Computed values

Compound & Space group & Case & Theory & Result \\
\hline
SiSe & Cmc21 & sheet, 1 layer & rVV10 & ionization potential 4.92 eV \\
monoclinic Cs₂SrSn₂Se₄ & C2/m & Va_Se (q = 0) (7-fold site), supercell size: 27 atoms & DD-r²SCANH & calculated widest gap near the Fermi level 1.643 eV; calculated gap between filled and empty levels 1.643 eV \\
cubic MnZnFe₄O₈ & F4̄3m & Hᵢ (q = 0), supercell size: 28 atoms & HSE06 hybrid DFT & density of states within about 0.4 eV of the Fermi level 0.005 states/eV per atom; net spin moment of the cell 21 μB; largest spin moment on one atom 4.046 μB \\
Ca2SnBi4 & I4/mmm & neutral Bi vacancy, 28-atom cell, from the pure elements & PET-OMat-S (machine-learned potential) & defect formation energy 0.53 eV \\